DFT results

crystal & symmetry & method & remark & bulk modulus [GPa] \\
\hline
TiCrC2 & R-3m & DFT (PBE) & doubtful & 288 \\